Task: estimate the DD-RSH-CAM result for a tungsten-on-hafnium substitution (W_Hf) in 1T-hafnium disulfide.
Answer: minimum W–S interatomic distance in charge state +2 2.29 angstrom, W dopant offset from the lattice site at q = +2 0.29 angstrom, minimum W–S interatomic distance in charge state +1 2.29 angstrom, W dopant offset from the lattice site at q = +1 0.14 angstrom, minimum W–S interatomic distance in charge state 0 2.45 angstrom and W dopant offset from the lattice site at q = 0 0.00 angstrom

Task: estimate the scalar-relativistic ωB97M-V result for a neutral Si atom interacting with a neutral Ni atom in vacuum (lowest-energy electronic solution found, vs. two non-interacting atoms) (remark: not checked against measurements).
Answer: interaction energy at a separation of 1.1 Å 31.20 eV, interaction energy at a separation of 1.2 Å 18.77 eV, interaction energy at a separation of 1.3 Å 10.88 eV, interaction energy at a separation of 1.4 Å 5.655 eV, interaction energy at a separation of 1.5 Å 2.273 eV and interaction energy at a separation of 1.6 Å 0.125 eV

Task: estimate the r²SCAN+rVV10 result for one Cu atom adsorbed on two epitaxial Cu monolayers constrained to the in-plane lattice of their Rh(111) substrate (remark: not checked against measurements; the program warned about an electronic state; the slab's magnetism may be an artefact; the added element's arrangement is assumed).
Answer: Ed (hopping, easiest direction) 0.053 eV

Q: What does PBE0-D3(BJ) give for the gas-phase reaction PMe3 + H2O → PMe2(OH) + CH4 (remark: not checked against measurements; the barrier from the reactants' complex may be much higher)?
A: The Δ‡H (one step, 298 K, from separated reactants) is 286.2 kJ mol⁻¹ and the Eyring activation entropy of one step at 298 K and 1 bar, with separated reactants as reference is -135 J/(mol K).

Task: estimate the PBEsol result for wurtzite GaN with Mg on 16.7% of the cation sites and Zr on 16.7% of the cation sites ((0001) film at 0% biaxial strain, one quasi-random Ga32Mg8Zr8N48 cell) (remark: the same calculation in r2SCAN+rVV10 missed its lab check).
Answer: ordinary component of the high-frequency dielectric tensor, E ⊥ c 6.28 and electronic dielectric constant along [0001] 6.49

Task: estimate the r²SCAN+rVV10 result for Ga/Ta co-doped tetragonal Hf0.5Zr0.5O2 (P42/nmc) with 6.25% Ga and 6.25% Ta on the cation sites (unstressed, disorder represented by a single Hf14Zr14Ga2Ta2O64 quasirandom cell) (remark: not checked against measurements).
Answer: shortest edge length of the pseudo-cubic unit cell 5.047 angstrom, median of the three pseudocubic lattice parameters 5.055 angstrom and longest pseudocubic lattice constant 5.219 angstrom

Q: What does r²SCAN give for F on O's site in amorphous In-Ga-Zn oxide (In:Ga:Zn = 5:1:3) (charge -1, as a fluoride ion, with two electrons trapped near it, with F bonded to Zn at 1.97 Å, Zn at 1.99 Å) (remark: a learned potential made the glass; in a larger cell the conduction band may take its electrons)?
A: The harmonic wavenumber of the highest localised defect vibration (host immobilised) is 408 1/cm and the q_Bader of that F is -0.81 e.

Q: What does r²SCAN-D4//PBE0-D3(BJ) give for the gas-phase reaction InMe2(vinyl) → InHMe2 + C2H2 (remark: not checked against measurements)?
A: The single-step enthalpy barrier at 298 K is 200.1 kJ mol⁻¹.

Task: estimate the ωB97M-V//ωB97X-D3(BJ) result for the gas-phase dissociation TaCl4(OMe)⁻ → TaCl3(OMe)⁻ + Cl (remark: not checked against measurements; far from the other functionals; spin-contaminated).
Answer: E_diss at 0 K 4.45 eV

Q: What does r²SCAN give for an O atom (bonded to 2 In and 2 Zn; 3.64 Å from the defect) at an O vacancy holding one H (charge +1; as H on metal; the missing O was bonded to 1 Ga and 2 Zn; nearest metals Ga at 1.5 Å, Zn at 2.0 Å, Zn at 2.6 Å, Ga at 2.9 Å and Ga at 2.9 Å) in melt-quenched amorphous InGaZnO4 (quench rate 3 K/ps) (remark: not checked against measurements; a learned potential made the glass; includes a lasting rearrangement of the glass; without the cell's charged background, about 0.2 eV higher per unit of positive charge; with the core hole its sign may differ)?
A: The initial-state oxygen 1s core-electron binding energy minus its mean value in the film without defects is 0.18 eV and the initial-state chemical shift of the O 1s XPS binding energy from the same atom's defect-free value is 0.03 eV.

Task: estimate the ωB97M-V//r²SCAN+rVV10 with a CCSD(T) cluster correction result for the reaction Si3H8(g) + H* → Si2H5* + SiH4(g) (exchange with a surface group; the molecule's Si atom gives one of its own H atoms to the leaving group, and takes the surface's) at a surface Ge atom next to Si on H-covered Si(001)-2×1 (2.36 nm² cell) (remark: not checked against measurements).
Answer: precursor-state adsorption energy before reaction (negative = bound) -0.60 eV, overall reaction energy, from separated reactants to separated products -0.63 eV, reaction energy to the adsorbed product state, referenced to the separated reactants, before desorption -0.89 eV and energy required to desorb the gaseous product 0.26 eV

Task: estimate the r²SCAN result for Ti-doped m-ZrO2 (P21/c), 12.5 cat% Ti (Zr28Ti4O64 SQS supercell, one configuration, matched to the polar phase's (001) plane at 0% biaxial strain, own lowest-energy orientation) (remark: not checked against measurements).
Answer: computed energy gap (counting any defect levels) 3.4 eV

Task: estimate the transition-state theory on rev-vdW-DF2//r²SCAN+rVV10 result for bis(cyclopentadienyl)ruthenium adsorbed on a full inhibitor layer of acetic acid (bound by AcOH → C2H3O2* + ½ H2; 5.6 per nm²) on clean TiN (100) facet (1.78 nm² supercell) (remark: not checked against measurements; with estimated vibrations).
Answer: log10 of the molecular desorption rate constant in s⁻¹ at 150 °C 12.8

Task: estimate the scalar-relativistic r²SCAN result for a neutral Ne atom interacting with a neutral Se atom in vacuum (lowest-energy electronic solution found).
Answer: highest occupied orbital eigenvalue εH at 0.15 Å -4.17 eV, highest occupied orbital eigenvalue εH at 0.2 Å -4.09 eV, highest occupied orbital eigenvalue εH at 0.25 Å -3.61 eV, highest occupied orbital eigenvalue εH at 0.3 Å -4.04 eV, highest occupied orbital eigenvalue εH at 0.35 Å -4.95 eV and highest occupied orbital eigenvalue εH at 0.4 Å -6.15 eV

Q: What does RPBE give for As on the Si site at the coincidence interface between tetragonal MoSi2(110) and Ti-terminated TiN(111) (solute coverage 1 atom per 0.71 nm², 4:9 coincidence cell, 0.1° rotation, TiN strained 0.9% and 0.6%) (remark: not checked against measurements; an idealized interface, with no sites tried inside the TiN)?
A: The energy change on moving the solute from a substitutional site in bulk MoSi2 to the most stable segregation site is -0.43 eV.

Q: What does ωB97M(2) with measured sublimation enthalpies and rev-vdW-DF2's formation energy of the solid give for the reaction 3 Ni(iPr-dad)2(g) + 1/2 [AlCl3]2(g) → Ni3Al(s) + 6 CH3CCH(g) + 9 C2H2(g) + 12 HCN(g) + 39/2 H2(g) + 3 HCl(g) (iPr-dad: 1,4-diisopropyl-1,4-diazabutadiene) (remark: the same calculation in ωB97M-V missed its lab check)?
A: The ΔrH(298 K) is 53.00 eV.

Task: estimate the optB88-vdW//r²SCAN+rVV10 result for the reaction HfCp(NMe2)3 → C11H22HfN3* + H* (by C-H scission; HfCp(NMe2)3 = (cyclopentadienyl)tris(dimethylamido)hafnium) at a full inhibitor layer of iodoethane (bound by EtI → C2H4* + I* + ½ H2; 2.7 per nm²) on clean (110) facet of W (1.48 nm² supercell) (remark: not checked against measurements; an unconfirmed saddle; the inhibitors move aside, over an unknown barrier).
Answer: apparent barrier (transition state vs. separated reactants) -0.07 eV, activation energy from the adsorbed state 0.84 eV and transition-state energy difference between the inhibited and uninhibited surfaces (inhibited − uninhibited, each at its best site) 2.45 eV

Task: estimate the HSE06 result for a selenium-on-oxygen substitution (Se_O) in alpha-quartz silica (+1 charge state, S = 1/2, symmetry close to C1).
Answer: net unpaired spin on all oxygen atoms combined 0.18 electrons, net unpaired spin on all selenium atoms combined 0.82 electrons and net unpaired spin on all silicon atoms combined 0.00 electrons

Task: estimate the ωB97M-V//ωB97X-D3(BJ) result for gaseous Co(CO)(NO)(CNMe) (name: carbonyl(methyl isocyanide)(nitrosyl)cobalt) (remark: spin-contaminated).
Answer: E(cation//cation) − E(cation//neutral) -0.42 eV and energy of the optimised anion relative to the vertically formed anion -0.84 eV

Task: estimate the scalar-relativistic r²SCAN result for an isolated pair of neutral Mn and Cu atoms (lowest electronic state found, spin-unrestricted).
Answer: ⟨S**2⟩ at r = 1.2 Å 6.01, ⟨S**2⟩ at r = 1.3 Å 6.02, ⟨S**2⟩ at r = 1.4 Å 12.02, ⟨S**2⟩ at r = 1.5 Å 12.03, ⟨S**2⟩ at r = 1.6 Å 12.03 and ⟨S**2⟩ at r = 1.8 Å 12.04

Q: What does binary-encounter-Bethe (BEB) theory on Hartree-Fock orbitals with an ωB97M-V threshold give for gaseous ZnHCl (name: chlorohydridozinc) (remark: not checked against measurements)?
A: The electron-impact total ionization cross section (TICS) at 100 eV is 6.35 Å², the electron-impact total ionization cross section (TICS) at 200 eV is 5.18 Å², the electron-impact total ionization cross section (TICS) at 500 eV is 3.25 Å² and the electron-impact total ionization cross section (TICS) at 1000 eV is 2.07 Å².

Q: What does rev-vdW-DF2 give for CH2CO adsorbed on Si-terminated IrSi(011) (axes b < a < c) (remark: this method missed its lab check on binding energies)?
A: The harmonic-oscillator adsorption free energy at 10 Pa, 200 °C is -0.63 eV, the harmonic-oscillator adsorption free energy at 10 Pa, 300 °C is -0.35 eV and the harmonic-oscillator adsorption free energy at 10 Pa, 400 °C is -0.06 eV.

Q: What does transition-state theory on optB88-vdW//r²SCAN+rVV10 give for the reaction [Cl]* + Ru(EtCp)2 → EtCp* + [Cl]Ru(EtCp) (Ru(EtCp)2 = bis(ethylcyclopentadienyl)ruthenium) at a full inhibitor layer of trichloro(propyl)silane (bound by Si(nPr)Cl3 → SiC3H7Cl2* + Cl*; 2.0 per nm²) on bare Cu(111) (1.48 nm² cell, gas at 10 Pa) (remark: not checked against measurements; a lower path may exist; no saddle was found; the products lie above the transition state; with estimated vibrations)?
A: The common logarithm of the net per-site reaction rate in s⁻¹ at 150 °C, competition from other reactions ignored is -26.4, the common logarithm of the net per-site reaction rate in s⁻¹ at 250 °C, competition from other reactions ignored is -20.8 and the common logarithm of the net per-site reaction rate in s⁻¹ at 350 °C, competition from other reactions ignored is -17.1.

Task: estimate the PBE0-D3(BJ)//ωB97X-D3(BJ) result for the gas-phase dissociative electron attachment e⁻ + TiCl4(NCMe) → TiCl3(NCMe)⁻ + Cl (NCMe: acetonitrile) (remark: not checked against measurements).
Answer: thermochemical threshold at 0 K 1.53 eV